{"formula": "amorphous InGaZnO4", "case": "Zn atom (bonded to 4 O; 2.44 Å from the defect) at interstitial H (charge -1; as a hydroxyl; nearest metals Zn at 2.4 Å, Ga at 2.5 Å, Ga at 2.7 Å, Zn at 2.9 Å and Zn at 2.9 Å)", "xc": "HSE06 on r2SCAN geometries", "remark": "such values missed their lab check; a learned potential made the glass; it may ionize in a larger cell; metals trap two of the electrons, and in HSE06 such forms are almost never as stable as charge +1", "C_Q(⁶⁷Zn) [MHz]": 13.9}
{"formula": "amorphous indium gallium zinc oxide with an atomic ratio of In:Ga:Zn = 1:1:4", "case": "Zn atom (bonded to 5 O at 2.02 to 2.23 Å), defect-free, melt-quenched sample 2", "xc": "HSE06 on r2SCAN geometries", "remark": "such values missed their lab check; a learned potential made the glass", "C_Q(⁶⁷Zn) [MHz]": 9.6}
{"formula": "amorphous In-Zn oxide (In:Zn = 1:1)", "case": "Zn atom (bonded to 4 O; to 5 O without the defect; 3.59 Å from the defect) at interstitial H (charge -1; as a hydroxyl; nearest metals Zn at 2.4 Å, Zn at 2.4 Å, Zn at 2.5 Å, In at 2.7 Å and In at 3.0 Å)", "xc": "r2SCAN", "remark": "such values missed their lab check; a learned potential made the glass; it may ionize in a larger cell; metals trap two of the electrons, and in HSE06 such forms are almost never as stable as charge +1; the sign means little, as η is near 1", "C_Q(⁶⁷Zn) [MHz]": -20.5, "quadrupolar asymmetry": 0.93}
{"formula": "amorphous In-Zn mixed oxide with a molar In-to-Zn ratio of 1:2", "case": "Zn atom (neighbours O at 1.92, 1.97 and 2.00 Å; H at 1.75 Å; nearest metal In at 2.78 Å; 1.75 Å from the defect) at an O vacancy holding one H (charge +1; as H on metal; the missing O was bonded to 2 In and 2 Zn; nearest metals Zn at 2.0 Å, Zn at 2.1 Å, In at 2.1 Å, In at 2.4 Å and Zn at 3.4 Å)", "xc": "r2SCAN", "remark": "such values missed their lab check; a learned potential made the glass", "C_Q(⁶⁷Zn) [MHz]": 25.8, "quadrupolar asymmetry": 0.74}